Simulation summary

According to WC, CoGe2 (#65) has an electronic density of states near the Fermi level (within about 0.2 eV) of 0.662 states/eV per atom.
According to GGA-PBE, Zr2NbRu3Si3 (#38) (-1% uniaxial strain along [010]) has an electronic density of states near the Fermi level (within about 0.2 eV) of 0.596 states/eV per atom.
According to GGA-PBEsol, Ni3Al (Pmmn) has an electronic density of states near the Fermi level (within about 0.2 eV) of 1.200 states/eV per atom.
According to r2SCAN+rVV10, TaP (#187) (-0.75% biaxial strain in the (11-20) plane) has an electronic density of states near the Fermi level (within about 0.2 eV) of 0.143 states/eV per atom.
At the GGA-PBE level, SbVAs2Br2 (#187) shows an electronic density of states near the Fermi level (within about 0.2 eV) of 0.425 states/eV per atom, a near-E_F spin polarization of 25.05 % and a maximum spin magnetic moment on a single atom of 0.747 μ_B.
According to PBE+D3(BJ), alpha-Bi2Pd (C2/m) (started as P-1) has an electronic density of states near the Fermi level (within about 0.2 eV) of 0.377 states/eV per atom and a relative energy E_rel (reference: C2/m structure) of 0.01 meV atom⁻¹.
At the PW91 level, Sr2RuNbO6 (#123) (+2% uniaxial strain along [110]) shows an electronic density of states near the Fermi level (within about 0.2 eV) of 0.240 states/eV per atom, a near-E_F spin polarization of -49.55 % and a maximum spin magnetic moment on a single atom of 0.885 μ_B.
According to GGA-PBEsol, Re6IrPd (P-6m2) has an electronic density of states near the Fermi level (within about 0.2 eV) of 0.482 states/eV per atom.